First-principles data

[r²SCAN] GdMn2Ge2 (I4/mmm): rigidity modulus = 52 GPa, Young's modulus of elasticity = 130 GPa
[r²SCAN+D4] Ho2SiI2 (R-3m, #166): theoretical density = 6.32 g/cc, ΔE vs. competing phases = -27 meV per atom
[r²SCAN] LaAu4 (I4/mmm): theoretical density = 14.16 g/cc, ΔE vs. competing phases = 30 meV per atom, cohesive energy = 4.13 eV per atom, density of states at the Fermi level = 0.31 per eV per atom
[rev-vdW-DF2] Ho2Te5 (Cmcm, #63): formation energy per atom = -1.0 eV per atom
[GGA-PBEsol] Ni31Si12 (P321), (01-12) surface, no spin: electron work function = 4.9 eV
[r²SCAN+rVV10, from the Fermi surface] Zr2RhCu (P2_1/m, #11): average unscreened plasma frequency = 2.98 eV
[r²SCAN] NiZnBi (F-43m), (110) surface, no spin: electron work function = 4.4 eV
[DD-RSH-CAM with spin-orbit coupling] Ag2Al2TeSe3 (C2, #5): computed DD-RSH-CAM direct–fundamental gap difference Eg,dir − Eg = 0.00 eV
[GGA-PBEsol] HfTi2C2 (R-3m), (0001) surface: electron work function = 4.5 eV
[r²SCAN+rVV10] LiTeBr4(131) slab (Cccm, #66): electron work function = 5.9 eV
[RPBE] ErPd2Si2 (I4/mmm), (112) surface (remark: on (112), next to Er and Pd): RPBE dissociative adsorption energy of H2 (adjacent fragments) = 0.29 eV
[r²SCAN] Cd5OS4 (I-4, #82): electronic part of the relative permittivity at the r²SCAN level = 5.71
[r²SCAN] CeSnOS2 (P4/nmm, #129): formation energy per atom = -2.0 eV per atom
[RPBE] Fe3In3Si2(010) slab (P-1, #2): adsorption energy of atomic oxygen at the GGA-RPBE level = 0.08 eV, adsorption energy of atomic nitrogen at the GGA-RPBE level = 0.07 eV, RPBE adsorption energy difference E_ads(N) − E_ads(O) = -0.004 eV
[HSE] NaZn2InTe4 (I-42m): computed minimum direct band gap = 1.92 eV
[r²SCAN+U] CuMg2V2O8 (P21/c), (101) surface: ionization potential (IP) = 7.5 eV